First-principles data

monoclinic GaSe (No. 12); LDA (remark: doubtful: it relaxed to a cell whose proportions differ from the given one's by over 8%; without LO-TO splitting); top optical phonon 302 cm-1; vs experiment: GaSe (ε, P-6m2): highest zone-centre phonon = 308 cm⁻¹ (298 K, A1' mode, Raman)